Calculated properties

Calculations on WCl5 adsorbed on a full inhibitor layer of bis(dimethylamino)dimethylsilane (bound by SiMe2(NMe2)2 → SiC4H12N* + C2H6N*; 1.3 per nm²), less one molecule per cell, on clean tungsten (110) surface (slab cell with a surface area of 1.48 nm²) with transition-state theory on rev-vdW-DF2//r2SCAN+rVV10 (remark: not checked against measurements; with estimated vibrations) yield an Arrhenius activation energy Ea,des for desorption of the intact molecule, T = 400 °C of 5.76 eV, a log10[k_des,mol (s⁻¹)] at 250 °C of -38.0, a log10[k_des,mol (s⁻¹)] at 400 °C of -25.6 and a log10[k_des,mol (s⁻¹)] at 550 °C of -17.7.

Calculations on the reaction Ru(C6H6)* → Ru(cyclo[CCHCHCHCHCH])* + H* on Ru(10-11) with harmonic transition-state theory on r2SCAN+rVV10//rev-vdW-DF2 (remark: the same calculation in rev-vdW-DF2 missed its lab check on barriers) yield a log10 of the forward rate coefficient in s⁻¹ at 200 °C of 5.9, a log10 of the forward rate coefficient in s⁻¹ at 300 °C of 7.2, a log10 of the forward rate coefficient in s⁻¹ at 400 °C of 8.2 and a log10 of the reverse rate coefficient in s⁻¹ per surface site at 300 °C, for unit coverages of the reacting species of 3.6.

With RPBE, we obtain for interstitial oxygen at the coincidence boundary between IrAl(110) and the Ta-terminated (0001) surface of WC-type TaN (1.14 nm² of interface per solute atom, surface cell ratio 9:16, relative rotation 5.9°, residual TaN strain -0.4% / -4.2%) (remark: the same calculation in r2SCAN missed its lab check; an idealized interface, with no sites tried inside the TaN; the conductor would break within itself first) a solute-induced change in the work of separation per solute atom in the Rice-Wang model, solute on the TaN side after fracture (negative = embrittling) of -3.00 eV.

Calculations on one Co interstitial in organosilicate glass (SiCOH) with one CH3 per Si (charge q = -1, EF − E_VBM = Eg/2, mean of the per-cell minimum-energy sites) with r2SCAN meta-GGA (remark: not checked against measurements; the glass is a bond-switching model) yield a solution energy with respect to elemental bulk Co of 4.86 eV and a solution energy (atomic Co reference) of 0.24 eV.

With HSE06 hybrid DFT, we obtain for an O vacancy in a stack of orthorhombic Hf0.5Zr0.5O2 between W(001) electrodes with 6.0 more O per nm² (interface #1, 2.1 Å from the electrode's outermost atomic layer, first shell of 1 W and 2 Zr, 7.5×10¹³/cm²) (remark: one site in one model) a Bader charge transfer from defect to electrode, in electrons gained by the electrode of 0.94.

With GGA-PBEsol, we obtain for the 180-degree domain wall lying in the (110) plane of tetragonal PbTiO3 (equibiaxial strain of -2% transverse to the polar axis) (remark: the same calculation in r2SCAN+rVV10 missed its lab check) a tanh-profile domain wall width, 2ξ of 2.3 Å.

Calculations on the reaction Ca-O + H2O → Ca-OH + H-O of one molecule with one Ca-O bond in glassy CaMgSi2O6 (at one 2.45 Å bond picked for a low transition state and for a low product, with the attacked Ca bonded to 5 O, and the leaving O to 1 Si, 1 Mg and 1 Ca at angles of 98° and 137° to the bond) with transition-state theory on r2SCAN+rVV10 (remark: not checked against measurements; a learned potential made the glass; other bonds change too; may be several orders of magnitude too high; the search is unsure in glasses with a metal; rough, as the saddle's unstable mode wasn't resolved; no tunnelling or back reaction) yield a lg k at 25 °C (rate constant k in s⁻¹, reactant molecule already beside the bond) of 8.6 and a reaction rate per bond at 25 °C in equilibrium with a gas reservoir at 1 bar (log10 of the value in s⁻¹) of 8.6.

Calculations on a free pair of neutral potassium and hafnium atoms (lowest-energy state found, separate α and β spatial orbitals) with scalar-relativistic r2SCAN yield a S² expectation value at an internuclear distance of 1.3 Å of 3.76, a S² expectation value at an internuclear distance of 1.4 Å of 3.77, a S² expectation value at an internuclear distance of 1.5 Å of 3.77, a S² expectation value at an internuclear distance of 1.6 Å of 3.78, a S² expectation value at an internuclear distance of 1.8 Å of 3.78 and a S² expectation value at an internuclear distance of 2 Å of 3.78.

Calculations on F bound to the Rh vacancy in rhodium aluminide (Pm-3m) (F adjacent to 2 Al) with r2SCAN meta-GGA yield a QTAIM atomic charge q(F) of -0.99 e and a QTAIM atomic basin volume of F of 10.2 Å^3.

With scalar-relativistic CCSD(T), we obtain for a free pair of neutral germanium and strontium atoms (lowest-lying state found, central collision (b = 0), energy in the centre-of-mass frame) (remark: not checked against measurements) an apsis of the collision at 1000 eV of 0.614 Å and an apsis of the collision at 3000 eV of 0.4299 Å.

Calculations on the reaction Hf(HCOO)3* + F* + HCOOH(g) → Hf(HCOO)4* + HF(g) at a top Hf atom (originally bonded to 5 F and 1 O) on a-HfO2 with an areal fluorine density of 6.7×10¹⁴ cm⁻² (A = 1.19 nm² per surface cell) with RPBE//r2SCAN+rVV10 (remark: not checked against measurements; a state may be metastable; one patch of a glass that a learned potential made; the surface is metastable, as it has a lower form) yield an energy change on ligand uptake of 0.79 eV.

With scalar-relativistic r2SCAN, we obtain for a free pair of neutral chromium and copper atoms (lowest-lying state found, central collision (b = 0), energy in the centre-of-mass frame) (remark: not checked against measurements) an apsis of the collision at 1 eV of 1.751 Å, an apsis of the collision at 3 eV of 1.629 Å, an apsis of the collision at 10 eV of 1.417 Å, an apsis of the collision at 30 eV of 1.191 Å, an apsis of the collision at 100 eV of 0.939 Å and an apsis of the collision at 300 eV of 0.720 Å.

Calculations on a free-standing 1.09 nm thick (110) film of Ir (Fm-3m) (8 atomic layers, with 9.5 N atoms/nm² adsorbed in an ordered layer on the top face, 300 K, current along [001]) with PBEsol on rescaled r2SCAN geometries (remark: not checked against measurements; for the clean film: a lower magnetic state may have been missed; for the clean film: functionals differ widely on its moments) yield a ballistic conductance relative to the clean film along the same crystal direction of 0.733.

With r2SCAN meta-GGA, we obtain for the 24 Zn atoms in amorphous InGaZnO4 of low density (5.53 g/cm³) (defect-free, quenched sample 6) (remark: not checked against measurements; a learned potential made the glass) an initial-state Zn 1s XPS shift (std. dev. over atoms) of 0.31 eV, a min. Zn 1s ΔEB (initial state, vs. mean) of -0.68 eV and a highest Zn 1s binding energy shift from the atoms' average in the initial-state approximation of 0.53 eV.

Calculations on perovskite SrTiO3 with 1 Hf for Ti in 4 formula units ((001) film clamped to the lattice of SrRuO3, space group P1, pseudocubic axes a ≤ b, single domain at 0 K and fixed strain) with GGA-PBEsol (remark: the same calculation in r2SCAN+rVV10 missed its lab check; functionals give different space groups; for one orientation of the dopants; the cell is polar, so this may be a frozen ferroelectric's response; omits the quantum motion that keeps real SrTiO3 non-polar) yield a lowest principal static dielectric constant of 43.6, a middle eigenvalue of ε_static of 570 and a maximum static dielectric eigenvalue ε_max of 630.

Calculations on the reaction Ti(NH2)F3* → Ti(NH)F3* + H* on N/Ti-terminated TiN(100) with harmonic transition-state theory on optB88-vdW//rev-vdW-DF2 (remark: the same calculation in rev-vdW-DF2 missed its lab check on barriers) yield a log10 of the forward rate coefficient in s⁻¹ at 200 °C of -1.1, a log10 of the forward rate coefficient in s⁻¹ at 300 °C of 1.3, a log10 of the forward rate coefficient in s⁻¹ at 400 °C of 3.0 and a log10 of the reverse rate coefficient in s⁻¹ per surface site at 300 °C, for unit coverages of the reacting species of 6.9.